First-principles data

Task: estimate the PET-OMAD-S (machine-learned potential) result for a neutral W vacancy defect (v_W) in ordered W0.5Mo0.5Te2 (P-6m2) (24-atom cell, from the pure elements) (remark: doubtful: it includes the strain energy of another functional's geometry).
Answer: formation energy 2.20 eV